Computed values

According to r²SCAN, tetragonal Sc₃HfIr₄ intermetallic [P4/mmm] has a particle elongation (Gibbs–Wulff construction) of 1, a Wulff shape flatness of 1.06, a weighted surface energy of the Wulff shape of 1.914 J/m2, a formation energy at a particle size of 5 nm of -0.829 eV atom⁻¹ and a particle sphericity from the Wulff construction of 0.93.
At the r²SCAN level, B2 ZrRu [Pm-3m] shows a particle elongation (Gibbs–Wulff construction) of 1, a Wulff shape flatness of 1, a relative area of the most exposed facet family in the Wulff construction of 45 %, a weighted surface energy of the Wulff shape of 2.353 J/m2, a formation energy at a particle size of 5 nm of -0.406 eV atom⁻¹ and a particle sphericity from the Wulff construction of 0.97.
At the r²SCAN level, rhombohedral molybdenum nitride Mo₃N₂ [R3̄m] shows a particle elongation (Gibbs–Wulff construction) of 1.033, a Wulff shape flatness of 1, a relative area of the most exposed facet family in the Wulff construction of 22 %, a weighted surface energy of the Wulff shape of 2.75 J/m2, a formation energy at a particle size of 5 nm of -0.181 eV atom⁻¹ and a particle sphericity from the Wulff construction of 0.96.
According to r²SCAN+rVV10, rhombohedral Li₂Ba₂Zn₁₅ intermetallic [R3̄m] has a particle elongation (Gibbs–Wulff construction) of 1, a Wulff shape flatness of 1.077, a relative area of the most exposed facet family in the Wulff construction of 32 %, a weighted surface energy of the Wulff shape of 0.92 J/m2, a formation energy at a particle size of 5 nm of -0.053 eV atom⁻¹ and a particle sphericity from the Wulff construction of 0.96.
At the r²SCAN level, orthorhombic MgTe₂O₅ [Pbcn] (remark: with most of the surface rearranged) shows a particle elongation (Gibbs–Wulff construction) of 1.068, a Wulff shape flatness of 1.49, a relative area of the most exposed facet family in the Wulff construction of 56 %, a weighted surface energy of the Wulff shape of 0.46 J/m2, a formation energy at a particle size of 5 nm of -1.546 eV atom⁻¹ and a particle sphericity from the Wulff construction of 0.89.
According to r²SCAN+U+rVV10, monoclinic lithium manganese chloride Li₄Mn₃Cl₁₀ [Cm] (remark: with most of the surface rearranged) has a particle elongation (Gibbs–Wulff construction) of 1.11, a Wulff shape flatness of 1.24 and a particle sphericity from the Wulff construction of 0.90.
According to r²SCAN+rVV10, LiSc4O5 [I4/m] has a particle elongation (Gibbs–Wulff construction) of 1.01, a Wulff shape flatness of 1, a relative area of the most exposed facet family in the Wulff construction of 43 %, a weighted surface energy of the Wulff shape of 1.47 J/m2, a formation energy at a particle size of 5 nm of -3.119 eV atom⁻¹ and a particle sphericity from the Wulff construction of 0.91.
At the r²SCAN level, Ba3ZnTa2O9 [P-3m1] shows a particle elongation (Gibbs–Wulff construction) of 1, a Wulff shape flatness of 1.14, a relative area of the most exposed facet family in the Wulff construction of 38 %, a weighted surface energy of the Wulff shape of 1.06 J/m2, a formation energy at a particle size of 5 nm of -2.994 eV atom⁻¹ and a particle sphericity from the Wulff construction of 0.96.
At the r²SCAN level, orthorhombic scandium titanium nitride Sc₄TiN₅ [Immm] shows a particle elongation (Gibbs–Wulff construction) of 1, a Wulff shape flatness of 1.001, a weighted surface energy of the Wulff shape of 1.36 J/m2, a formation energy at a particle size of 5 nm of -1.991 eV atom⁻¹ and a particle sphericity from the Wulff construction of 0.81.
According to r²SCAN, hexagonal Sc₁₀As₃Se₃ [P6̄2m] has a particle elongation (Gibbs–Wulff construction) of 1, a Wulff shape flatness of 1.01, a relative area of the most exposed facet family in the Wulff construction of 48 %, a weighted surface energy of the Wulff shape of 0.97 J/m2, a formation energy at a particle size of 5 nm of -1.072 eV atom⁻¹ and a particle sphericity from the Wulff construction of 0.94.
According to r²SCAN, tetragonal pentamolybdenum trisilicide [I4/mcm] has a particle elongation (Gibbs–Wulff construction) of 1, a Wulff shape flatness of 1.037, a relative area of the most exposed facet family in the Wulff construction of 24 %, a weighted surface energy of the Wulff shape of 2.52 J/m2, a formation energy at a particle size of 5 nm of -0.125 eV atom⁻¹ and a particle sphericity from the Wulff construction of 0.98.
According to r²SCAN, tetragonal MnFePd₆ intermetallic [P4/mmm] has a particle elongation (Gibbs–Wulff construction) of 1, a Wulff shape flatness of 1.02, a weighted surface energy of the Wulff shape of 1.694 J/m2, a formation energy at a particle size of 5 nm of -0.070 eV atom⁻¹ and a particle sphericity from the Wulff construction of 0.95.
At the r²SCAN level, Pr2(CN2)3 [C2/m] shows a particle elongation (Gibbs–Wulff construction) of 1.658, a Wulff shape flatness of 1.31, a relative area of the most exposed facet family in the Wulff construction of 35 %, a weighted surface energy of the Wulff shape of 0.65 J/m2, a formation energy at a particle size of 5 nm of -0.785 eV atom⁻¹ and a particle sphericity from the Wulff construction of 0.85.
According to r²SCAN, hexagonal magnesium rhodium silicide MgRh₆Si₄ [P6̄m2] has a particle elongation (Gibbs–Wulff construction) of 1, a Wulff shape flatness of 1.082, a relative area of the most exposed facet family in the Wulff construction of 41 %, a weighted surface energy of the Wulff shape of 1.95 J/m2, a formation energy at a particle size of 5 nm of -0.635 eV atom⁻¹ and a particle sphericity from the Wulff construction of 0.96.
At the r²SCAN level, monoclinic uranium nickel copper antimonide U₆Ni₃Cu₃Sb₈ [C2] shows a particle elongation (Gibbs–Wulff construction) of 1.1, a Wulff shape flatness of 1, a weighted surface energy of the Wulff shape of 1.159 J/m2, a formation energy at a particle size of 5 nm of -0.377 eV atom⁻¹ and a particle sphericity from the Wulff construction of 0.96.
According to r²SCAN, auricupride (Cu₃Au) has a particle elongation (Gibbs–Wulff construction) of 1, a Wulff shape flatness of 1, a relative area of the most exposed facet family in the Wulff construction of 58 %, a weighted surface energy of the Wulff shape of 1.415 J/m2, a formation energy at a particle size of 5 nm of 0.105 eV atom⁻¹ and a particle sphericity from the Wulff construction of 0.94.